First-principles data

MACE-MPA-0 (machine-learned potential) predicts that YCoRuGe2 in I-4m2 has an elastic modulus C44 of 56.41 GPa, a Poisson's ratio (Hill) of 0.306, an aggregate compressional wave velocity VP of 5.040 km/s, an isotropic aggregate VS of 2.666 km/s and a Debye temperature derived from elastic moduli of 344.6 K. SG4 gives ordered SnS₀.₂₅Se₀.₅Te₀.₂₅ in P4/mmm, no. 123 (on the lattice of Pb4SSe2Te) an elastic modulus C44 of 1.45 GPa and a Poisson's ratio (Hill) of 0.344. MACE-MPA-0 (machine-learned potential) gives CdAl2SiO6 in R3 an elastic modulus C44 of 68.55 GPa, a Poisson's ratio (Hill) of 0.300, an aggregate compressional wave velocity VP of 7.881 km/s, an isotropic aggregate VS of 4.213 km/s and a Debye temperature derived from elastic moduli of 657.1 K. SevenNet-0+D3(BJ) (machine-learned potential) gives indium aluminum antimonide (In₆AlSb₇) in R3, no. 146 an elastic modulus C44 of 10.51 GPa, a Poisson's ratio (Hill) of 0.378, a Vickers hardness HV from an empirical formula of 1.746 GPa, an aggregate compressional wave velocity VP of 3.290 km/s, an isotropic aggregate VS of 1.458 km/s and a Debye temperature derived from elastic moduli of 150.9 K. SevenNet-l3i5 (machine-learned potential) gives AgMn2SbTe4 in I-42m (remark: not the ground state) an elastic modulus C44 of 5.87 GPa, a Poisson's ratio (Hill) of 0.412, an aggregate compressional wave velocity VP of 2.763 km/s, an isotropic aggregate VS of 1.068 km/s and a Debye temperature derived from elastic moduli of 111.5 K. MACE-MPA-0 (machine-learned potential) gives ordered Sn₀.₂₅Si₀.₇₅ in P-4m2, no. 115 an elastic modulus C44 of 37.13 GPa, a Poisson's ratio (Hill) of 0.312, a Vickers hardness HV from an empirical formula of 4.807 GPa, an aggregate compressional wave velocity VP of 5.760 km/s, an isotropic aggregate VS of 3.010 km/s and a Debye temperature derived from elastic moduli of 347.7 K. PET-OMat-S (machine-learned potential) predicts that the V-Zn-Ag compound VZn₅Ag₂ in I4/mmm, no. 139 has an elastic modulus C44 of 51.89 GPa, a Poisson's ratio (Hill) of 0.306, an aggregate compressional wave velocity VP of 4.285 km/s, an isotropic aggregate VS of 2.265 km/s and a Debye temperature derived from elastic moduli of 303.7 K. PET-OMat-S (machine-learned potential) gives MnNi12Ag3 in P4/mmm an elastic modulus C44 of 98.48 GPa, a Poisson's ratio (Hill) of 0.315, an aggregate compressional wave velocity VP of 5.268 km/s, an isotropic aggregate VS of 2.740 km/s and a Debye temperature derived from elastic moduli of 397.4 K. PET-MAD-S 1.6 (machine-learned potential) gives the K-Sn-Bi compound KSnBi in P6₃mc, no. 186 an elastic modulus C44 of 13.83 GPa, a Poisson's ratio (Hill) of 0.235, an aggregate compressional wave velocity VP of 2.641 km/s, an isotropic aggregate VS of 1.554 km/s and a Debye temperature derived from elastic moduli of 151.9 K. MACE-MPA-0 (machine-learned potential) predicts that In₅PBi₂Sb₂ in I-4m2, no. 119 has an elastic modulus C44 of 17.42 GPa, a Poisson's ratio (Hill) of 0.353, an aggregate compressional wave velocity VP of 3.125 km/s, an isotropic aggregate VS of 1.491 km/s and a Debye temperature derived from elastic moduli of 152.4 K. PET-OMAD-S (machine-learned potential) predicts that the Mo-W compound Mo₄W₅ in P-3m1, no. 164 (on the lattice of Ta4W5) has an elastic modulus C44 of 98.08 GPa, a Poisson's ratio (Hill) of 0.322, an aggregate compressional wave velocity VP of 4.883 km/s, an isotropic aggregate VS of 2.501 km/s and a Debye temperature derived from elastic moduli of 327.9 K. PET-OMat-S (machine-learned potential) gives V₆NO in R-3, no. 148 (remark: doubtful: the cell is unstable against strain in DFT) an elastic modulus C44 of 57.81 GPa, a Poisson's ratio (Hill) of 0.206, an aggregate compressional wave velocity VP of 5.162 km/s, an isotropic aggregate VS of 3.142 km/s and a Debye temperature derived from elastic moduli of 435.5 K. SevenNet-l3i5 (machine-learned potential) predicts that CaBi2TiO6 in R3 has an elastic modulus C44 of 29.63 GPa, a Poisson's ratio (Hill) of 0.325, an aggregate compressional wave velocity VP of 4.176 km/s, an isotropic aggregate VS of 2.126 km/s and a Debye temperature derived from elastic moduli of 290.5 K. SevenNet-l3i5 (machine-learned potential) predicts that calcium platinum nitride (CaPtN) in P4₂/mmc, no. 131 has an elastic modulus C44 of 27.45 GPa, a Poisson's ratio (Hill) of 0.311, an aggregate compressional wave velocity VP of 4.253 km/s, an isotropic aggregate VS of 2.227 km/s and a Debye temperature derived from elastic moduli of 288.8 K. PET-MAD-S 1.6 (machine-learned potential) gives the Zr-Ag-Ga compound ZrAgGa in P-62m, no. 189 an elastic modulus C44 of 57.16 GPa, a Poisson's ratio (Hill) of 0.367, an aggregate compressional wave velocity VP of 4.501 km/s, an isotropic aggregate VS of 2.061 km/s and a Debye temperature derived from elastic moduli of 261.2 K. PET-OMat-S (machine-learned potential) predicts that CoNi2Hg in P4/mmm has an elastic modulus C44 of 63.88 GPa, a Poisson's ratio (Hill) of 0.359, an aggregate compressional wave velocity VP of 4.165 km/s, an isotropic aggregate VS of 1.952 km/s and a Debye temperature derived from elastic moduli of 275.8 K.